Calculations on an atomically thin sheet of ordered MoS₁.₅Se₀.₅ with HSE06@PBE (remark: doubtful) yield an ionization energy of 6.1 eV. Calculations on HfVS₄ [No. 115] with RPBE yield a density of states within about 0.2 eV of the Fermi level of 0.531 states/eV per atom, a spin polarisation near the Fermi level of 85.13 % and a largest spin moment on one atom of 1.362 μB. With MACE-MPA-0+D3(BJ) (machine-learned potential), we obtain for HgTe [F-43m] (+0.8% uniaxial strain along [001]) an energy relative to the unstrained cell of 0.137 meV/atom and a uniaxial stress, positive in tension of 0.157 GPa. With PBE+U, we obtain for Ba₃CoRuO₆ [No. 15] a net magnetic moment of 0.5 μB/atom.